| compound | functional | remark | reaction threshold energy from thermochemistry at 0 K [eV] |
|---|---|---|---|
| the gas-phase dissociative electron attachment e⁻ + PbOCl2 → PbCl2⁻ + O | CCSD(T)//ωB97X-D3(BJ) | not checked against measurements | -0.76 |